rev-vdW-DF2 gives monoclinic ordered SnS₀.₅Se₀.₂₅Te₀.₂₅ (#6) (+1% biaxial strain in the (100) plane, other dimensions held) a hole mass (harmonic mean over directions) of 0.863 m_e, an energy relative to the unstrained cell of 1.132 meV/atom and a mean in-plane stress, positive in tension of 0.691 GPa.
r²SCAN gives monoclinic YIn₂N₃ (#15) (-4.5% biaxial strain in the (001) plane) a longest distance from Y to its first shell of neighbours of 2.368 Å and a strain normal to the (001) plane of 2.454 %.